Calculated properties

With r2SCAN on rescaled PBEsol geometries, we obtain for cleavage fracture on a (0001) plane decorated with Ag_Co substitutional defects in Co in P6₃/mmc (4.78 Ag atoms/nm² (1 per 4 primitive surface cells), charge-neutral supercell, cleaved between atomic layers 1.98 Å apart) (remark: not checked against measurements) a rigid ΔW_sep per Ag atom (doped minus pure crystal) of -0.81 eV, a rigid-block cohesive strength estimated at the separation of maximum traction in PBEsol of 29.8 GPa and a relative change in peak traction with respect to the pure crystal, estimated at the PBEsol peak opening of -14.2 %.